Computed values

Task: estimate the HISS result for Ni₄Zr₃Ge₂Si₂ (No. 71) (biaxial ε∥ = +3%, (010) plane).
Answer: D(E) averaged from about 0.4 eV below to about 0.4 eV above EF 0.267 states/eV per atom, strain-induced change in total energy 26.95 meV/atom and ⟨σ∥⟩ (tension positive) 9.433 GPa

Q: What does DFT (PBEsol) give for Pt₂F₅ (No. 15) (remark: doubtful)?
A: The D(E) averaged from about 0.4 eV below to about 0.4 eV above EF is 0.619 states/eV per atom.

Task: estimate the DFT (PBEsol) result for V₃Ca₄O₁₀ (No. 139) (lattice parameters set to Sr₄V₃O₁₀ values).
Answer: D(E) averaged from about 0.4 eV below to about 0.4 eV above EF 0.327 states/eV per atom, spin polarization ratio near the Fermi energy 20.68 % and maximum site-projected spin moment 0.406 μB

Task: estimate the mBEEF result for ZnLaSb (No. 194).
Answer: D(E) averaged from about 0.4 eV below to about 0.4 eV above EF 0.509 states/eV per atom

Q: What does HISS give for InMg₃Zn₄La₄ (No. 6) (lattice parameters set to La₄Zn₄Al₃In values)?
A: The D(E) averaged from about 0.4 eV below to about 0.4 eV above EF is 0.569 states/eV per atom.

Q: What does HISS give for Co₅Pt₆Si (No. 65)?
A: The D(E) averaged from about 0.4 eV below to about 0.4 eV above EF is 0.252 states/eV per atom, the spin polarization ratio near the Fermi energy is -21.42 % and the maximum site-projected spin moment is 2.477 μB.

Q: What does DFT (LDA) give for Ti4S2Se5Te (P3m1)?
A: The D(E) averaged from about 0.4 eV below to about 0.4 eV above EF is 0.421 states/eV per atom.

Task: estimate the hybrid DFT (HSE06) result for Mo₂Ta₄ZrHfC₆ (No. 6).
Answer: D(E) averaged from about 0.4 eV below to about 0.4 eV above EF 0.169 states/eV per atom

Task: estimate the PBEsol+SOC result for Pd₉Mn₂Zr (No. 123).
Answer: D(E) averaged from about 0.4 eV below to about 0.4 eV above EF 0.742 states/eV per atom, maximum site-projected spin moment 3.813 μB and largest magnitude of the atomic orbital moment μL 0.011 μB

Q: What does DFT (r2SCAN) give for Zr₂HfS₂Te₃Se (No. 1) (Cm ordering, 44% unlike pairs)?
A: The D(E) averaged from about 0.4 eV below to about 0.4 eV above EF is 0.183 states/eV per atom.

Task: estimate the DFT (r2SCAN) result for VTi₃O₈ (No. 21) (biaxial ε∥ = -1.5%, (100) plane) (remark: doubtful: the cells may be in different spin or electronic states, so their differences needn't come from the stated change).
Answer: D(E) averaged from about 0.4 eV below to about 0.4 eV above EF 0.229 states/eV per atom, spin polarization ratio near the Fermi energy 98.67 %, maximum site-projected spin moment 0.948 μB and strain-induced change in total energy 10.12 meV/atom

Q: What does mBEEF give for Ta₃WS₈ (No. 187)?
A: The D(E) averaged from about 0.4 eV below to about 0.4 eV above EF is 0.478 states/eV per atom.

Q: What does DFT (PBEsol) give for FeRbCl₃ (No. 221) (ε_[001] = +0.75%, uniaxial) (remark: doubtful: the average over energy may be far from the value at the Fermi level itself, and can even change the other way)?
A: The D(E) averaged from about 0.4 eV below to about 0.4 eV above EF is 0.834 states/eV per atom.

Task: estimate the DFT (PBEsol) result for V₃Ta₅N₈ (No. 38).
Answer: D(E) averaged from about 0.4 eV below to about 0.4 eV above EF 0.285 states/eV per atom, polycrystalline shear modulus in the Voigt-Reuss-Hill approximation 222.2 GPa, Young's modulus E in the Hill approximation 551.3 GPa, isotropic Poisson ratio (VRH) 0.240, vL (polycrystal) 7.220 km s⁻¹ and shear sound speed (polycrystalline) 4.221 km s⁻¹

Task: estimate the rev-vdW-DF2 result for OsBi6O12 (R-3).
Answer: D(E) averaged from about 0.4 eV below to about 0.4 eV above EF 0.327 states/eV per atom

Task: estimate the DFT (PBEsol) result for TiFePtZn (F-43m).
Answer: D(E) averaged from about 0.4 eV below to about 0.4 eV above EF 0.386 states/eV per atom and ω_max(Γ) of the simulation cell 314.5 cm^-1

Q: What does DFT (LDA) give for Cu₂Sr₂O₅ (No. 55)?
A: The D(E) averaged from about 0.4 eV below to about 0.4 eV above EF is 0.634 states/eV per atom.

Q: What does DFT (PBEsol) give for Co₂RhSc₃ (No. 139) (I4/mmm ordering, 56% unlike pairs)?
A: The D(E) averaged from about 0.4 eV below to about 0.4 eV above EF is 0.485 states/eV per atom, the spin polarization ratio near the Fermi energy is 5.24 %, the maximum site-projected spin moment is 0.329 μB and the energy relative to the ordered P4/mmm structure is 5.826 meV/atom.

Task: estimate the SCAN+rVV10 result for ZnMn₈Nb₃ (No. 156) (remark: doubtful: the average over energy may be far from the value at the Fermi level itself, and can even change the other way).
Answer: D(E) averaged from about 0.4 eV below to about 0.4 eV above EF 1.068 states/eV per atom

Q: What does DFT (r2SCAN) give for Al₂Ni₄IrRuC (No. 123) (uniaxial ε_[110] = +3.6%, ε⊥ = 0)?
A: The D(E) averaged from about 0.4 eV below to about 0.4 eV above EF is 0.622 states/eV per atom, the strain-induced change in total energy is 14.12 meV/atom and the uniaxial normal stress (compression negative) is 10.17 GPa.

Task: estimate the DFT (LDA) result for 4H(a)-tantalum(IV) selenide.
Answer: D(E) averaged from about 0.4 eV below to about 0.4 eV above EF 0.690 states/eV per atom

Task: estimate the DFT (r2SCAN) result for ZnRu₃Mn₂ (No. 164) (remark: doubtful).
Answer: D(E) averaged from about 0.4 eV below to about 0.4 eV above EF 0.698 states/eV per atom, spin polarization ratio near the Fermi energy 38.16 % and maximum site-projected spin moment 3.415 μB

Q: What does DFT (r2SCAN) give for IrLaSbO₆ (No. 163)?
A: The D(E) averaged from about 0.4 eV below to about 0.4 eV above EF is 0.408 states/eV per atom, the spin polarization ratio near the Fermi energy is -69.67 % and the maximum site-projected spin moment is 0.655 μB.

Task: estimate the DFT (PBEsol) result for AlW₂ZrC₂ (No. 194) (lattice parameters set to TiW₂AlC₂ values).
Answer: D(E) averaged from about 0.4 eV below to about 0.4 eV above EF 0.392 states/eV per atom

Task: estimate the WC result for MnPt3Ni12 (P4/mmm).
Answer: D(E) averaged from about 0.4 eV below to about 0.4 eV above EF 1.461 states/eV per atom, spin polarization ratio near the Fermi energy -37.05 % and maximum site-projected spin moment 3.206 μB

Q: What does DFT (r2SCAN) give for Sn₃Se₄ (No. 55)?
A: The D(E) averaged from about 0.4 eV below to about 0.4 eV above EF is 0.114 states/eV per atom.

Q: What does DFT (LDA) give for Zn₅Au (No. 11) ((010)-plane biaxial strain: -2.25%, cell clamped out of plane)?
A: The D(E) averaged from about 0.4 eV below to about 0.4 eV above EF is 0.247 states/eV per atom.

Task: estimate the DFT (r2SCAN) result for Mn7Pd9 (I4/mmm) (at 9 GPa) (remark: not the ground state).
Answer: D(E) averaged from about 0.4 eV below to about 0.4 eV above EF 0.308 states/eV per atom, spin polarization ratio near the Fermi energy -19.88 % and maximum site-projected spin moment 4.135 μB

Task: estimate the DFT (PBEsol) result for NiRuMo₂Si₂ (No. 216).
Answer: D(E) averaged from about 0.4 eV below to about 0.4 eV above EF 0.916 states/eV per atom, spin polarization ratio near the Fermi energy 4.55 % and maximum site-projected spin moment 0.287 μB

Task: estimate the hybrid DFT (HSE06) result for Pb (elemental lead) (No. 139).
Answer: D(E) averaged from about 0.4 eV below to about 0.4 eV above EF 0.461 states/eV per atom

Task: estimate the DFT (PBEsol) result for RhZnTi₄ (No. 129).
Answer: D(E) averaged from about 0.4 eV below to about 0.4 eV above EF 0.732 states/eV per atom

Task: estimate the DFT (PBEsol) result for Cd₅FeY (No. 123) (biaxial ε∥ = +1.6%, (110) plane) (remark: not the ground state).
Answer: D(E) averaged from about 0.4 eV below to about 0.4 eV above EF 0.862 states/eV per atom, maximum site-projected spin moment 2.582 μB, strain-induced change in total energy 3.625 meV/atom and ⟨σ∥⟩ (tension positive) 1.546 GPa